Computed values

formula  system  functional  remark  ground-state partial charge on Cl from Bader analysis [e]  Bader charge on Cl in the core-hole state, including the charge of the hole [e]  screening electrons gained by the adsorbate with the core hole (Bader count, which overstates charge transfer)  range of initial-state Cl 2p3/2 core-level shifts among like atoms (max − min) [eV]
bare TiN(100)  Cl atom (bonded to Ti of the surface; one of 2 alike) of the adsorbed product of the step MoO2Cl* → MoO2* + Cl* (earlier: MoO2Cl2 dissociates at its bond to Cl), coverage 0.86 per nm²  r2SCAN on r2SCAN+rVV10 geometries  the product may have lower forms  -0.65  0.00  0.47  0.05